Computed values

Q: What does DFT-HSE06 give for the (100) BaZnOS surface (space group Pca2₁) (12.5 Å film)?
A: The VBM depth below vacuum is 4.89 eV.

Q: What does DFT-PBEsol give for a sheet of SiP?
A: The VBM depth below vacuum is 6.01 eV.

Q: What does DFT-r2SCAN give for the (11-20) SrCaCu₂P₂ surface (space group P-3m1) (6.0 Å film)?
A: The VBM depth below vacuum is 3.93 eV.

Task: estimate the DFT (LDA) result for the (10-10) Zn₆S₅Se surface (space group P31m) (11.4 Å film).
Answer: VBM depth below vacuum 6.07 eV